DFT results

At the r2SCAN+rVV10 level, CaZrSi2O7 in C2 shows a shear modulus of 66 GPa and a Young's modulus of 172 GPa.
According to phonons alone in r2SCAN, at 300 K, CsCl-type SrCd has a mean free path of electrons at 300 K in r2SCAN of 7.5 nm.
At the HSE06 level, CdZn2S3 in Cc shows a computed band gap of 2.82 eV.
At the r2SCAN level, the thorium tantalum silicide Th2Ta3Si4 in #14 shows a phonon-limited resistivity at 300 K along the best direction in r2SCAN of 38.86 μΩ cm.
According to Meep, on r2SCAN, A15 V3As has a wire-grid extinction ratio at 193 nm of 25.7 dB and a wire-grid transmittance at 193 nm of 28 %.
At the r2SCAN level, the bismuth copper sulfide BiCu3S4 in #31 shows a volume of 20.2 Å³ per atom.
According to r2SCAN+rVV10, harmonic, the silver telluride Ag3Te2 in #113 has a lowest phonon among the waves that double the cell (negative if imaginary) by r2SCAN of 26 cm⁻¹, a highest phonon at Γ without the LO shift by r2SCAN of 159 cm⁻¹, a lowest optical phonon at Γ (negative if imaginary) by r2SCAN of 40 cm⁻¹, a mean phonon frequency by r2SCAN of 94 cm⁻¹, a zero-point energy by r2SCAN of 17.4 meV per atom and a ratio of the lowest phonon gap's upper edge to its lower (1 if there is no gap) by r2SCAN of 1.
According to r2SCAN, NdMg4Ga2 intermetallic in #136 has a volume of 22.1 Å³ per atom.
At the the Boltzmann equation for a metal (on r2SCAN's electron-phonon coupling, with PBEsol's spin-orbit correction) level, the yttrium platinum germanide YPtGe in #62 shows a mean free path of electrons at 300 K in r2SCAN, with any correction for spin-orbit coupling of 5.6 nm, a phonon-limited resistivity at 300 K in r2SCAN, with any correction for spin-orbit coupling of 37.94 μΩ cm, a resistivity at 300 K of a square wire 8 nm wide in r2SCAN, with any correction for spin-orbit coupling of 37.1 μΩ cm, a Drude lifetime of the electrons at 300 K in r2SCAN, with any correction for spin-orbit coupling of 8.8 fs, a ratio of the highest to the lowest resistivity by direction of 2.21 and a phonon-limited resistivity at 300 K along the best direction of 24.96 μΩ cm.
According to r2SCAN, a (102)-oriented surface of Sc2PdAl intermetallic in #123 has a work function of 3.77 eV.
At the r2SCANh level, WAs14O24 in #1 shows an energy of formation of -1.27 eV per atom.
At the PBEsol level, a (21-30)-oriented surface of zirconium aluminum nitride Zr2AlN in #194 shows a surface energy of 2.00 J/m².